First-principles data

Calculations on Ba3 Cd3 Ge2 Si1 (R32) (constrained to the Ba3Al3SiGe2 lattice) with PBE+D3 yield a mean density of states in a window of roughly ±0.2 eV centred on E_F of 0.587 states/eV per atom.

Calculations on the copper indium oxide CuInO2 (P3m1) ((0001) biaxial strain, ε = -2.25%) with PBEsol yield a mean density of states in a window of roughly ±0.2 eV centred on E_F of 0.453 states/eV per atom and an average electron speed at the Fermi level of 1.873 10⁵ m/s.

With PBEsol, we obtain for SnCdS2 (P4/mmm) a mean density of states in a window of roughly ±0.2 eV centred on E_F of 0.190 states/eV per atom.

With LDA, we obtain for the Pb-Bi compound PbBi (P4/mmm) (-3% (110) biaxial strain, out-of-plane dimension fixed) a mean density of states in a window of roughly ±0.2 eV centred on E_F of 0.517 states/eV per atom and an average electron speed at the Fermi level of 11.19 10⁵ m/s.